formula  symmetry  system  functional  theoretical Eg [eV]  lab value
Zr₂NbSi₂  P4/mbm  -  DFT (PBEsol)  0.00  -
NbWS3Se  P21/m  sheet, 1 layer  HSE06+D3(BJ)  0.00  -
CaAg2Ge2  I4/mmm  (100) surface, 4.3 Å film  DFT (PBEsol)  0.00  -
LiAg3Cd2Ge2Se6Te2  P1  -  GW (G0W0@r²SCAN)  0.90  -
La₃CrAl₃Ge₂  P6̄2m  -  HSE06 hybrid DFT  0.00  -
ScPd₄Au(100) slab  Cmmm  film thickness 8.0 Å  r2SCAN meta-GGA  0.00  -
Ru4Ir4Ni  I4/mmm  (100) surface, 8.0 Å film  HSE12s  0.00  -
4H-AgI  P63mc  sheet, 1 layer  rVV10  1.81  bulk AgI (phase not stated): band gap 2.8 eV (direct)
LaY₄  R3̄m  -  r²SCAN+SOC  0.00  -
Pb₂CdTe₃(001) slab  Immm  film thickness 6.6 Å  DFT (PBEsol)  0.00  -
MnFeAu₄Pd₃  Cm  -  BLYP  0.00  -
LaZn₂As₂  P3̄m1  -  DFT-LDA  0.00  -
AlB₅N₆  P6̄2m  -  GW (G0W0@r²SCAN)  5.61  -
Ru  -  -  HSE06 hybrid DFT  0.00  band gap 0 eV (hexagonal, a metal, no gap)
CaTi₂Ir₂  I4/mmm  -  HSE06 hybrid DFT  0.00  -
LuScB2O6  R-3  -  TPSSh  5.85  -